## BaSrZrMnO6 (F-43m, cubic)
WC results
remark: not the ground state; doubtful: it includes the strain energy of another functional's geometry
energy relative to the composition-weighted average of Sr2ZrMnO6 and Ba2ZrMnO6 in their Fm-3m forms: 5.035 meV/atom

## BaHfAs2 (P63/mmc, hexagonal)
HSEsol results
DOS within ~0.4 eV of EF: 0.104 states/eV per atom

## Ta3Mo5 (Im-3m, cubic), hafnium substituting for molybdenum (next to 8 Mo), on 1 of 20 sublattice sites
PBEsol results
DOS within ~0.4 eV of EF: 0.634 states/eV per atom

## Nb3Au2 (I4/mmm, tetragonal), silicon substituting for niobium (next to 5 Au and 9 Nb), 16.7% Si doping
PBEsol results
DOS within ~0.4 eV of EF: 0.723 states/eV per atom

## Fe2CoPtNi2 (P4mm, tetragonal)
r2SCAN results
DOS within ~0.2 eV of EF: 0.812 states/eV per atom
spin polarization near the Fermi level: -64.12 %
largest local magnetic moment (spin contribution): 2.962 μ_B

## RbKNaSb (F-43m, cubic), neutral potassium vacancy, 32 atoms per supercell
PBEsol+D4 results
remark: doubtful: the moment doesn't fit the electron count, so bands are partly filled on this k-mesh
M_tot per cell: 0.773 μ_B
largest local magnetic moment (spin contribution): 0.076 μ_B

## 4H-SiC (P63mc), Ag substituting for Si (site 1 of 2), 1 in 16
PBEsol results
largest local magnetic moment (spin contribution): 0.170 μ_B

## Ag2Ti2HfS6 (P-31m, trigonal), magnesium substituting for titanium, 25% Mg doping
PBEsol results
DOS within ~0.4 eV of EF: 0.410 states/eV per atom

## (10-10) Y3Au2Ag3 surface (P-62m, hexagonal), d_slab = 19.1 Å
r2SCAN results
work function Φ: 3.43 eV

## Hf3Se4 (C2/m, monoclinic)
HSE06 results
DOS within ~0.2 eV of EF: 0.381 states/eV per atom

## Mg3Y3CuSi2 (P-62m, hexagonal), hafnium substituting for yttrium, on 1 of 9 sublattice sites
r2SCAN results
DOS within ~0.4 eV of EF: 0.382 states/eV per atom

## (110) Ca3Mg2Ag surface (P4/mmm, tetragonal), d_slab = 5.2 Å
r2SCAN results
calculated bandgap: 0.00 eV